DFT results

PBEsol with the coupling to phonons run on PtCdSb (space group F-43m) finished: Sommerfeld coefficient = 3.49 mJ/(mol K²)
r2SCAN+rVV10 run on LuYSb2 (space group P4/mmm, #123) finished: net spin moment = 0.00 μ_B/atom
the Bethe-Salpeter equation (on r2SCAN's bands) run on Li2C2O4 (space group P21/c) finished: Bethe-Salpeter binding energy E_b of the first singlet exciton = 2.906 eV, splitting between the lowest singlet exciton and the first bright exciton = 1605 meV, total oscillator strength of the lowest bright exciton = 0.13 per nm³, f_osc (first bright exciton, optimal polarization) = 0.4 per nm³, energy of the lowest singlet exciton relative to the lowest triplet = 546.7 meV
r²SCAN run on ScZr3Ni2 (space group Pmc21) finished: fraction of incident solar radiation absorbed by a flat surface = 45 %, plasmonic FOM (−Re ε/Im ε) at 633 nm = 0.00, reflectivity R(λ = 633 nm) = 51 %, visible light transmittance of a film 10 nm thick = 25 %, reflectance difference between polarizations at 633 nm = 11 points, ⟨ε_2^inter⟩ (λ = 800–2500 nm) = 36.9
HSE run on Mg7H12F2 (space group Cm) finished: high-frequency relative permittivity = 2.36, lowest Γ-point optical vibrational wavenumber = 47 1/cm, top of the phonon spectrum at Γ with the LO–TO correction applied = 1456 1/cm
r2SCAN+rVV10 run on NaCuMgTe2 (space group P3m1, #156) finished: calculated density = 4.54 g cm⁻³, formation energy ΔE_cp relative to the most competing phases = 28 meV atom⁻¹, cohesive energy E_c = 3.16 eV/atom
HSE run on Tl3OCl (space group Pm-3m, #221) finished: net spin moment = 0.00 μ_B/atom
the Bethe-Salpeter equation (on r2SCAN's bands, from G0W0's gap) run on (NF3)(BrF5) (space group Cm, #8), gap: G0W0 finished: calculated first bright exciton energy (based on the G0W0 gap) = 5.38 eV